Simulation summary

formula; symmetry; case; functional; remark; result
MgLa2O4; I4/mmm; biaxially strained by +1.6% in the (001) plane, cell otherwise fixed; LAK; -; "strain-induced change in total energy 5.773 meV atom⁻¹; mean in-plane stress σ∥ (positive = tensile) 4.664 GPa"
Al6Se5S; -; two-dimensional (2D) nanosheet, biaxial in-plane strain ε = +1%; PET-OMAD-S (machine-learned potential); -; "strain-induced change in total energy 1.599 meV atom⁻¹; avg. in-plane σ2D (tension > 0) 0.840 N/m"
MgCd2SeTe2; Cm; +3% uniaxial strain along [010]; PBEsol; -; "strain-induced change in total energy 3.232 meV atom⁻¹; uniaxial stress (tension positive) 1.121 GPa"
ZrNbN2; P4/mmm; -2.4% biaxial strain in the (110) plane; SevenNet-l3i5 (machine-learned potential); -; "strain-induced change in total energy 24.83 meV atom⁻¹; mean in-plane stress σ∥ (positive = tensile) -15.14 GPa"
Ni2Ag3Cu2Ga; Pmmm; biaxially strained by -3% in the (001) plane, cell otherwise fixed; vdW-DF-cx; doubtful: it includes the strain energy of another functional's geometry; strain-induced change in total energy -10.54 meV atom⁻¹
MnRuAs; P-62m; -3% isotropic strain within the (0001) plane; MACE-MPA-0 (machine-learned potential); -; "strain-induced change in total energy 20.61 meV atom⁻¹; mean in-plane stress σ∥ (positive = tensile) -7.865 GPa"
NaO4I; I41/a; +1.2% uniaxial strain along [110]; LDA; -; "strain-induced change in total energy 0.336 meV atom⁻¹; uniaxial stress (tension positive) 0.640 GPa"
TaNbO4; Pmmm; -1.2% [010] uniaxial strain; SevenNet-0 (machine-learned potential); -; "strain-induced change in total energy 2.090 meV atom⁻¹; uniaxial stress (tension positive) -4.509 GPa"
In2GaAlO6; Cm; +1% biaxial strain in the (100) plane; PBE; -; "strain-induced change in total energy 1.131 meV atom⁻¹; mean in-plane stress σ∥ (positive = tensile) 1.677 GPa"
W6Mo; Fmmm; +1% isotropic strain within the (010) plane; PET-OMat-S (machine-learned potential); -; "strain-induced change in total energy 4.862 meV atom⁻¹; mean in-plane stress σ∥ (positive = tensile) 4.740 GPa"
KNaTiO3; C2/c; -3% [010] uniaxial strain; PBEsol; -; "strain-induced change in total energy 3.956 meV atom⁻¹; uniaxial stress (tension positive) -2.810 GPa"
Li2TaNbO6; R3; [11-20] axis strained by +1.6%, remaining dimensions unchanged; PET-MAD-S 1.6 (machine-learned potential); -; "strain-induced change in total energy 1.724 meV atom⁻¹; uniaxial stress (tension positive) 3.209 GPa"